Relaxed structures from a DFT study of interstitial F near the interface of SiO2 on Si(001) (model 2)

They can include metastable forms and reference structures, such as a clean host or a free molecule. Learned potentials proposed many of the starting structures, and made any amorphous part.

A periodic cell (FH12O168Si334, charge -1), relaxed in HSE06:
515
Lattice="12.1738 12.1738 0 -12.1738 12.1738 0 0.0833 -0.0539 29.9199" pbc="T T T"
H -0.077 8.159 0.074
H -0.08 20.329 0.07
Si -3.128 6.94 0.226
Si -3.128 19.111 0.234
Si 7.036 10.743 0.548
Si -5.143 10.742 0.56
Si 4.103 5.244 0.693
O -4.34 7.921 0.688
O 7.834 7.922 0.688
Si 4.099 17.42 0.679
Si -11.248 12.579 0.846
Si 0.933 12.579 0.84
O -3.578 5.566 0.947
O -3.582 17.741 0.959
Si -2.124 3.007 1.115
O 3.881 6.793 1.091
Si -1.032 7.745 1.113
Si -2.124 15.179 1.114
O 3.872 18.967 1.082
Si -1.033 19.918 1.113
Si 0.01 4.094 1.243
O -10.135 11.425 1.168
O 2.042 11.424 1.17
H -8.648 13.395 1.161
H 3.524 13.396 1.161
Si -7.261 13.924 1.245
Si 4.911 13.924 1.243
Si 0.009 16.268 1.241
Si -1.263 11.638 1.285
Si 10.909 11.636 1.29
O 2.981 9.095 1.905
O 2.979 21.269 1.903
Si -4.865 8.838 1.96
Si 7.309 8.843 1.958
Si -6.024 12.219 2.232
Si 6.151 12.218 2.225
Si 1.124 2.334 2.315
Si -3.445 4.59 2.255
Si 1.126 14.508 2.312
Si -3.444 16.759 2.26
Si 3.538 7.65 2.436
Si -7.437 15.924 2.388
Si 4.737 15.929 2.378
Si 3.535 19.822 2.43
Si -0.133 6.065 2.485
Si -1.186 9.647 2.484
Si -9.666 10.558 2.471
Si 2.511 10.559 2.473
Si -2.254 13.319 2.501
Si 9.916 13.32 2.5
Si -0.134 18.238 2.485
Si -1.187 21.819 2.487
Si -6.593 8 3.52
Si 5.584 8.007 3.523
Si -3.149 9.187 3.634
Si 9.023 9.187 3.637
Si -7.823 11.491 3.625
Si 4.354 11.493 3.623
Si -5.44 16.441 3.553
Si 6.732 16.443 3.55
Si 2.952 2.999 3.69
Si 1.787 6.674 3.717
Si -4.246 12.833 3.651
Si 7.925 12.831 3.651
Si 2.955 15.176 3.687
Si 1.787 18.846 3.714
Si -1.91 5.457 3.84
Si 0.631 10.217 3.841
Si -1.907 17.629 3.842
Si 0.63 22.39 3.842
Si -0.534 1.811 3.889
Si -0.529 13.986 3.889
Si -6.051 6.124 4.906
Si 6.126 6.127 4.903
Si -7.243 9.71 5.025
Si 4.935 9.717 5.03
Si -3.688 10.992 5.026
Si 8.484 10.992 5.031
Si -8.503 13.332 4.981
Si 3.677 13.336 4.98
Si -4.87 14.648 5.002
Si 7.301 14.648 5.002
Si 2.383 4.832 5.056
Si -2.545 7.351 5.055
Si 0.045 12.103 5.137
Si 2.386 17.007 5.056
Si -2.544 19.523 5.057
Si 0.037 24.275 5.137
Si -1.212 3.651 5.169
Si 1.215 8.426 5.18
Si -1.205 15.827 5.172
Si 1.214 20.595 5.178
Si 4.284 5.479 6.305
Si 4.284 17.648 6.313
Si -4.326 6.701 6.413
Si -0.683 7.887 6.437
Si -9.078 9.085 6.407
Si 3.097 9.097 6.408
Si -5.476 10.354 6.406
Si 6.697 10.361 6.418
Si -1.844 11.54 6.406
Si 10.327 11.535 6.414
Si -10.288 12.729 6.419
Si 1.892 12.737 6.421
Si -6.694 13.999 6.351
Si 5.482 14.001 6.36
Si -3.067 15.206 6.434
Si 9.104 15.201 6.434
Si -4.327 18.876 6.413
Si -0.681 20.057 6.441
Si 0.608 4.265 6.491
Si 0.615 16.443 6.495
Si 3.672 7.271 7.74
Si -6.087 12.178 7.731
Si -7.299 15.833 7.707
Si 4.875 15.83 7.721
Si 3.672 19.439 7.748
Si 1.238 2.388 7.769
Si -3.682 4.868 7.766
Si -0.044 6.086 7.814
Si -4.902 8.529 7.772
Si 7.272 8.53 7.773
Si -1.247 9.731 7.779
Si -9.704 10.909 7.77
Si 2.48 10.922 7.779
Si 6.09 12.186 7.751
Si -2.436 13.367 7.764
Si 9.727 13.362 7.771
Si 1.25 14.57 7.774
Si -3.678 17.046 7.768
Si -0.036 18.262 7.824
Si -1.244 21.897 7.787
Si -0.598 1.763 9.122
Si 3.06 3.035 9.098
Si 1.821 6.718 9.106
Si -6.716 7.91 9.13
Si 5.452 7.917 9.127
Si -3.073 9.122 9.126
Si 9.1 9.116 9.129
Si 0.607 10.343 9.105
Si -7.891 11.558 9.103
Si 4.286 11.575 9.13
Si -4.26 12.748 9.096
Si 7.914 12.752 9.127
Si -0.591 13.958 9.119
Si 3.062 15.213 9.122
Si -5.496 16.419 9.117
Si 6.682 16.418 9.127
Si 1.826 18.889 9.127
Si 0.613 22.497 9.118
Si -1.864 5.456 9.152
Si -1.861 17.636 9.156
Si 2.425 4.872 10.429
Si -4.898 14.549 10.44
Si -1.24 3.59 10.454
Si -6.082 6.092 10.471
Si 6.086 6.098 10.461
Si -2.461 7.313 10.482
Si 1.204 8.541 10.481
Si -7.313 9.75 10.477
Si 4.868 9.755 10.49
Si 8.529 10.938 10.502
Si -3.649 10.952 10.489
Si 0.019 12.142 10.509
Si -8.521 13.365 10.458
Si 3.659 13.383 10.501
Si 7.274 14.561 10.473
Si -1.227 15.78 10.464
Si 2.438 17.049 10.459
Si -2.45 19.491 10.491
Si 1.219 20.707 10.516
Si 0.01 24.292 10.515
Si 0.593 4.247 11.767
Si 4.252 5.479 11.783
Si -4.271 6.722 11.845
Si -0.642 7.941 11.835
Si 3.014 9.204 11.831
Si -5.485 10.36 11.821
Si 6.696 10.357 11.847
Si -6.705 13.935 11.825
Si -3.069 15.118 11.778
Si 9.112 15.121 11.807
Si 0.596 16.45 11.796
Si 4.269 17.664 11.814
Si -4.277 18.901 11.832
Si -9.127 9.188 11.862
Si -1.81 11.52 11.869
Si 10.368 11.466 11.895
Si -10.312 12.728 11.851
Si 1.847 12.757 11.884
Si 5.469 13.971 11.884
Si -0.638 20.111 11.864
Si -3.703 16.973 13.036
Si 1.24 2.431 13.101
Si -3.682 4.81 13.079
Si -0.075 6.065 13.101
Si 3.636 7.344 13.079
Si 1.238 14.643 13.143
Si -7.309 15.798 13.105
Si 3.665 19.506 13.138
Si -4.834 8.596 13.201
Si 7.355 8.586 13.222
Si -6.15 12.111 13.239
Si -2.456 13.332 13.21
Si 9.71 13.293 13.198
Si 4.882 15.847 13.187
Si -0.045 18.263 13.154
Si -1.198 9.727 13.302
Si -9.752 10.945 13.334
Si 2.426 10.95 13.336
Si 6.029 12.121 13.261
Si -1.173 21.871 13.371
Si 1.772 6.74 14.339
Si -0.568 1.777 14.419
Si -1.91 5.404 14.447
Si 5.451 7.973 14.428
Si -5.483 16.396 14.438
Si -1.941 17.568 14.405
Si 1.776 19.032 14.419
Si 3.069 3.019 14.46
Si -6.667 7.961 14.491
Si -0.585 14.031 14.472
Si 3.048 15.265 14.52
Si 6.74 16.432 14.524
Si -4.306 12.674 14.556
Si 7.873 12.678 14.589
Si 9.139 9.119 14.747
Si -3.042 9.162 14.671
Si 0.591 10.36 14.744
Si -7.906 11.484 14.731
Si 4.26 11.503 14.746
Si 0.672 22.442 14.797
Si 2.495 4.964 15.63
Si 6.17 6.15 15.667
Si 2.507 17.248 15.678
Si -1.208 3.57 15.752
Si -5.819 6.207 15.787
Si -2.775 7.107 15.831
Si -4.787 14.601 15.782
Si 7.399 14.598 15.845
Si -1.213 15.84 15.829
Si -2.979 19.145 15.8
Si 1.142 8.351 15.933
Si -8.501 13.451 15.93
Si 3.653 13.477 15.938
Si 0.013 0.113 15.95
Si -0.021 12.343 15.988
Si -7.309 9.561 16.113
Si 4.866 9.552 16.094
Si -3.675 10.98 16.124
Si 8.493 10.969 16.141
Si 1.071 20.481 16.12
O -4.525 18.79 16.276
O -4.301 6.658 16.403
Si 0.596 4.464 16.92
Si 4.147 6.023 16.954
Si 0.572 16.861 16.999
Si 4.229 18.252 16.992
Si -0.695 7.276 17.087
Si 3.189 8.223 17.242
Si -2.067 12.449 17.201
Si 10.145 12.412 17.177
Si -6.599 14.163 17.155
Si 5.552 14.158 17.179
Si -2.87 14.746 17.157
Si 9.366 14.719 17.159
O -2.126 18.929 17.157
Si -10.375 13.097 17.31
Si 1.771 13.165 17.31
Si 3.189 20.425 17.257
O -0.065 5.841 17.545
Si -5.409 9.964 17.505
Si 6.761 9.959 17.538
O -6.832 15.53 18.005
O 5.305 15.517 18.032
Si -0.889 18.387 18.043
H -9.991 11.985 18.214
O -6.128 13.044 18.229
H 2.127 12.083 18.26
O 5.99 13.028 18.254
Si 1.501 3.014 18.484
O -0.829 8.054 18.497
Si 1.429 15.269 18.45
O -2.998 3.277 18.64
Si 4.303 4.424 18.632
O -3.257 15.347 18.644
Si 4.271 16.607 18.635
O -1.537 22.134 18.778
O 2.977 8.512 18.85
O 3.038 20.671 18.899
O 2.937 3.623 18.986
Si -6.116 11.621 18.98
Si 5.977 11.604 18.999
O 2.879 15.835 18.957
O -0.565 19.67 18.974
O -2.184 10.179 19.12
F -1.527 17.358 19.096
Si 10.685 11.515 19.244
Si -4.873 8.405 19.323
O -3.311 7.896 19.435
Si 7.408 8.462 19.391
Si -1.653 11.684 19.368
O -5.854 7.1 19.456
O 6.429 7.149 19.511
Si -1.887 8.661 19.525
O -3.178 20.247 19.519
O -7.59 11.402 19.622
O 4.485 11.371 19.593
Si -1.63 20.735 19.567
O 0.575 2.96 19.812
O -0.091 11.753 19.842
O 0.503 15.116 19.766
O -0.014 24.021 19.854
O 4.942 4.996 20.001
O 4.883 17.115 20.044
O -5.057 11.676 20.205
Si 8.991 15.248 20.236
O 6.974 11.652 20.274
Si -3.319 15.323 20.26
O 9.613 11.776 20.437
Si 2.963 8.323 20.458
H -5.142 9.206 20.539
O 8.079 13.955 20.503
Si 3.02 20.498 20.504
Si 5.467 6.4 20.598
H 7.095 9.257 20.596
O -2.504 12.235 20.631
Si 5.441 18.518 20.606
O -4.295 14.117 20.71
O -9.758 12.213 20.842
O 2.332 12.234 20.819
O -1.761 2.774 20.927
O 4.16 7.318 20.913
O 1.493 7.847 20.94
O -1.131 8.684 20.942
O -1.862 15.03 20.878
O -3.868 4.346 20.973
Si -8.441 11.274 20.98
Si 3.635 11.275 20.957
Si 8.215 12.412 20.953
O -3.943 16.64 20.975
O 4.171 19.451 20.993
O 1.556 20.076 21.047
O -1.041 21.015 21.047
Si -4.029 12.569 21.059
Si -0.182 2.763 21.208
O -8.845 9.74 21.202
O 3.202 9.742 21.172
Si -11.335 12.156 21.198
Si 0.752 12.166 21.173
Si -0.286 14.97 21.152
Si 0.068 7.919 21.708
O 0.314 1.365 21.837
O -0.465 6.404 21.835
O 0.186 13.551 21.769
Si 0.122 20.159 21.791
O -5.782 5.932 21.862
O -5.843 18.179 21.919
O -0.462 18.66 21.877
O 4.539 11.687 22.223
O 0.066 16.102 22.228
O 0.131 3.895 22.293
O 0.624 11.042 22.299
O -7.548 11.702 22.25
Si 7.384 16.884 22.265
Si -4.83 16.964 22.3
O 0.673 23.19 22.303
H 8.15 12.27 22.408
H -4.201 12.298 22.488
O 6.594 15.538 22.718
O -5.622 15.627 22.77
Si -0.165 5.313 22.969
Si -0.181 17.508 22.951
O 0.171 8.664 23.15
O 0.221 20.857 23.261
O -3.907 5.158 23.554
Si 0.061 10.23 23.551
O -3.913 17.385 23.575
Si 0.087 22.437 23.587
O 4.986 13.717 23.745
O 1.153 17.937 23.733
O 1.145 5.806 23.75
O -1.46 10.725 23.808
O 10.736 10.767 23.809
Si -7.531 12.18 23.783
Si 4.612 12.155 23.758
O -7.182 13.746 23.76
O -1.359 5.303 24.039
O -1.359 17.492 24.041
Si -6.059 14.832 24.105
Si 6.121 14.796 24.075
O -8.982 11.925 24.445
O 3.171 11.907 24.444
Si -2.747 4.776 24.621
O 5.735 11.366 24.595
Si -2.747 16.969 24.623
O -6.426 11.406 24.655
O -2.601 3.169 24.772
O -3.949 10.612 24.815
O 8.226 10.617 24.79
O 7.344 14.034 24.829
O -4.825 14.058 24.829
O -2.603 15.358 24.755
O 0.976 10.512 24.862
O 0.977 22.768 24.902
O 3.228 5.225 25.041
O 5.604 6.341 24.976
O -5.851 8.877 24.975
O 6.339 8.86 24.971
Si -2.435 11.092 25.042
Si 9.74 11.092 25.038
O 5.485 15.912 25.042
O 3.233 17.38 25.027
O 5.602 18.525 24.951
O -6.703 15.906 25.113
Si 1.646 5.412 25.216
O -2.512 12.709 25.221
O 9.659 12.705 25.247
Si 1.65 17.563 25.203
Si 6.741 10.375 25.35
Si -5.433 10.381 25.38
Si -3.326 14.094 25.447
Si 4.734 5.09 25.52
Si -9.764 11.023 25.521
Si 2.389 10.982 25.501
Si 8.838 14.084 25.46
Si 4.747 17.259 25.484
O 0.965 3.99 25.637
O 0.978 16.142 25.635
Si -6.143 7.592 25.889
Si 6.042 7.589 25.9
O -8.877 9.73 25.916
O 3.296 9.706 25.904
O -3.005 5.464 26.068
O -2.997 17.633 26.083
O 1.276 6.623 26.227
O -1.841 10.2 26.249
O 1.28 18.78 26.212
O -1.851 22.358 26.238
O 2.904 14.616 26.593
O -9.268 14.655 26.561
O -4.825 7.231 26.748
Si 1.373 2.922 26.79
Si 1.373 15.08 26.797
O -4.815 19.406 26.76
O 0.451 1.568 26.854
O -7.346 7.896 26.92
O 4.842 7.904 26.931
O -9.993 11.803 26.916
O 2.142 11.759 26.892
O 0.446 13.729 26.854
O -5.503 10.528 27.009
O 6.663 10.545 26.978
O -3.391 14.384 27.033
O 8.758 14.385 27.042
O 4.727 5.154 27.136
O 4.749 17.309 27.099
H -8.561 14.799 27.195
H 3.618 14.82 27.202
Si -3.913 6.016 27.288
Si -8.453 8.994 27.3
Si 3.726 8.995 27.3
Si -3.912 18.184 27.297
O -0.152 8.508 27.524
O -0.152 20.674 27.506
Si 1.091 7.434 27.615
Si -1.038 9.88 27.599
Si 1.088 19.597 27.596
Si -1.031 22.051 27.582
Si -11.262 12.415 27.696
Si 0.907 12.403 27.698
O -4.881 16.97 27.78
O 7.304 16.972 27.781
O -0.156 11.206 27.892
O 2.42 20.461 27.941
O -0.14 23.377 27.858
O 2.426 8.295 27.953
O -6.764 15.078 28.105
O 5.425 15.078 28.101
O 1.151 3.702 28.171
O 1.139 15.867 28.171
Si -6.415 16.668 28.17
Si 5.767 16.668 28.157
O -7.747 10.025 28.343
O 4.427 10.041 28.33
O -6.688 12.449 28.294
O 5.493 12.456 28.286
Si -6.343 10.853 28.383
Si 5.836 10.86 28.363
O -3.043 6.583 28.537
O -2.885 12.327 28.53
O 9.298 12.331 28.531
O -3.042 18.745 28.547
Si -3.303 13.889 28.55
Si 8.868 13.89 28.558
O 0.908 18.452 28.744
O 0.916 6.284 28.759
O -2.167 9.791 28.78
O -2.151 21.97 28.773
Si -6.325 13.832 29.059
Si 5.853 13.833 29.06
O -10.915 12.917 29.198
O 1.28 12.909 29.192
Si 1.301 4.793 29.327
O -4.731 13.978 29.292
O 7.445 13.971 29.311
Si 1.295 16.965 29.32
O -2.322 2.656 29.426
O -2.322 14.824 29.427
Si -2.779 11.092 29.609
Si 9.404 11.091 29.605
O -6.698 17.284 29.626
O 5.466 17.295 29.605
O 2.862 4.732 29.801
O 2.858 16.905 29.788
